DFT results

[DFT-r2SCAN] Hf₃InN (Pm3̄m): D_calc = 12.57 g/cm^3, average nearest-neighbour interatomic distance = 2.406 Å, lattice parameter along the a axis = 4.444 Å, mean bond length between the Hf site and its 2 nearest neighbours = 2.222 Å
[DFT-PBEsol] CdSSeSn (Pmmn): D_calc = 6.177 g/cm^3, average nearest-neighbour interatomic distance = 2.772 Å, lattice parameter along the a axis = 4.029 Å, unit cell dimension b = 5.733 Å, c = 7.964 Å, mean bond length between the Cd site and its 6 nearest neighbours = 2.797 Å
[DFT-HSE06] Ba₂CaSSe₃Sr (C2/m), C2/m ordering, 50% unlike pairs: D_calc = 4.412 g/cm^3, average nearest-neighbour interatomic distance = 3.102 Å, lattice parameter along the a axis = 15.45 Å, unit cell dimension b = 8.944 Å, c = 8.955 Å, β (conventional cell) = 125.3 degrees
[DFT-PBEsol] HgPb₂S₄Sn (C2/m): D_calc = 7.502 g/cm^3, average nearest-neighbour interatomic distance = 2.798 Å, lattice parameter along the a axis = 13.47 Å, unit cell dimension b = 4.040 Å, c = 7.081 Å, β (conventional cell) = 98.10 degrees
[DFT-r2SCAN] AlIrMoRh (Pmmm): D_calc = 12.03 g/cm^3, average nearest-neighbour interatomic distance = 2.649 Å, lattice parameter along the a axis = 3.673 Å, unit cell dimension b = 3.819 Å, c = 4.114 Å, mean bond length between the Al site and its 12 nearest neighbours = 2.738 Å
[r²SCAN+D3(BJ)] SSe₃Sn₃Te₂ (P3m1): D_calc = 5.864 g/cm^3, average nearest-neighbour interatomic distance = 2.751 Å, lattice parameter along the a axis = 3.887 Å, c = 19.05 Å, mean bond length between the Sn site and its 6 nearest neighbours = 2.773 Å
[DFT-r2SCAN] Al₂CuNi₅ (I4/mmm): D_calc = 7.710 g/cm^3, average nearest-neighbour interatomic distance = 2.487 Å, lattice parameter along the a axis = 5.063 Å, c = 6.906 Å, mean bond length between the Cu site and its 12 nearest neighbours = 2.502 Å
[DFT-r2SCAN] GeO₄Ti (I4̄m2): D_calc = 4.627 g/cm^3, average nearest-neighbour interatomic distance = 1.897 Å, lattice parameter along the a axis = 3.709 Å, c = 9.628 Å, mean bond length between the Ge site and its 6 nearest neighbours = 1.894 Å